Simulation summary

near-interfacial In vacancy in the Al2O3/In0.5Ga0.5As(001) heterostructure (As-terminated substrate), 5.4 Å into the In0.5Ga0.5As from interface 2, lower As-terminated (001) In0.5Ga0.5As surface against Al2O3, 4 As nearest neighbours by r2SCAN meta-GGA (remark: one site in one model; the defect moves or rebonds away from this site; the same calculation in HSE06 missed its lab check) => +1/-1 CTL relative to the In0.5Ga0.5As VBM 0.05 eV